Calculated properties

When an unsupported 6-cation-layer Hf0.5Zr0.5O2 (001) slab cleaved from the monoclinic P21/c phase (alternating planes of hafnium and zirconium, uptake of 3 H2O per 27 Å² cell on each face) is calculated with r²SCAN+rVV10 (remark: the same calculation in HSE06 missed its lab check; some molecules are loosely bound and turn easily; sensitive to the arrangement of H; the k-mesh can miss a band edge), the ionisation energy (from the bulk band edge, face with the higher vacuum level) is 7.12 eV. We ran one-shot HSE06 on r²SCAN+rVV10 orbitals and geometries on an unsupported 4-cation-layer (001) slab cleaved from ferroelectric o-HfO2 (Pca21) (c as the polar axis, 1×2 slab, 1 O²⁻ removed from the negative side and placed on the positive side in each 52 Å² cell) (remark: not checked against measurements; it may have no barrier to the lower form; only metastable; the k-mesh can miss a band edge) and found that its ionisation energy (polarization's positive face) is 7.29 eV, its ionisation energy (polarization's negative face) is 8.17 eV, its electron affinity (polarization's positive face) is 2.76 eV, its electron affinity (polarization's negative face) is 3.64 eV and its calculated band gap (counting any surface states) is 4.53 eV.